Computed values

| Formula | Symmetry | Theory | Result |
|---|---|---|---|
| ordered Sn1.5Ge1.5C2 | R3m, No. 160 | DFT (r2SCAN) | volumetric mass density 5.988 g cm⁻³; mean distance to the closest neighbouring atom 2.070 Å; cell parameter a 3.126 Å; c 61.16 Å; average C-site bond length (4 nearest neighbors) 1.966 Å |
| CsRb3HFBr2 | Pm, No. 6 | DFT (r2SCAN) | volumetric mass density 3.495 g cm⁻³; mean distance to the closest neighbouring atom 3.099 Å; cell parameter a 7.901 Å; b-axis lattice constant 4.521 Å; c 8.015 Å; β angle of the conventional unit cell 109.2 deg |
| Cs2Na2ZrS3Se | P1, No. 1 | DFT (PBEsol) | volumetric mass density 2.905 g cm⁻³; mean distance to the closest neighbouring atom 2.722 Å; cell parameter a 6.797 Å; b-axis lattice constant 6.898 Å; c 7.635 Å; average Na-site bond length (4 nearest neighbors) 2.836 Å |
| LiAgAl2Se3Te | P1, No. 1 | DFT (r2SCAN) | volumetric mass density 4.354 g cm⁻³; mean distance to the closest neighbouring atom 2.480 Å; cell parameter a 5.992 Å; b-axis lattice constant 6.119 Å; c 6.935 Å; average distance between Li and its 4 nearest neighbours 2.624 Å |